Simulation summary

CuMoTi [No. 129] (under biaxial strain of +0.75% in the (100) plane) was studied in DFT-HSE06, where its electronic density of states near the Fermi level (within about 0.2 eV) equals 0.383 states/eV per atom. Within r2SCAN+rVV10, Cr2LaSi2C [No. 123] (+1% [001] uniaxial strain) is found to have an electronic density of states near the Fermi level (within about 0.2 eV) of 0.571 states/eV per atom, a strain-induced change in total energy of 1.154 meV per atom and a tension-positive uniaxial stress of 2.505 GPa. Within TM, cubic Laves phase Co2Zr (+1.6% [001] uniaxial strain) is found to have an electronic density of states near the Fermi level (within about 0.2 eV) of 1.272 states/eV per atom, a strain-induced change in total energy of 2.316 meV per atom and a tension-positive uniaxial stress of 3.449 GPa. Within DFT (LDA), PbMgSi2Sb4 [No. 82] (same cell size and shape as MgCdSi2Sb4) is found to have an electronic density of states near the Fermi level (within about 0.2 eV) of 0.416 states/eV per atom.